Simulation summary

| compound | space group | theory | remark | energy of mixing from Sn2STe and Sn2SSe in the Cm structure [meV/atom] |
|---|---|---|---|---|
| Sn6S3TeSe2 | Cm | HSE06 hybrid DFT | doubtful: the reference from which the result counts may be unsound | 2.849 |